Simulation summary

Hf adatom at a close-packed Nb(110) step by transition-state theory on r²SCAN+rVV10 with PBEsol's prefactor (remark: this method missed its lab check on barriers; the program warned about an electronic state; the slab's magnetism may be an artefact) => rate per path of descending the step by a hop (25 °C) 2.8e-13 s⁻¹, rate per path of descending the step by a hop (100 °C) 2.6e-08 s⁻¹, rate per path of descending the step by a hop (250 °C) 0.012 s⁻¹, rate per path of descending the step by a hop (400 °C) 16 s⁻¹
isolated Au adatom at the A-type step (square microfacet) of Hf(0001) by transition-state theory on r²SCAN+rVV10 with PBEsol's prefactor (remark: this method missed its lab check on barriers; the slab's magnetism may be an artefact) => rate per path of descending the step by a hop (25 °C) 3900 s⁻¹, rate per path of descending the step by a hop (100 °C) 210000 s⁻¹, rate per path of descending the step by a hop (250 °C) 1.9e+07 s⁻¹, rate per path of descending the step by a hop (400 °C) 2.4e+08 s⁻¹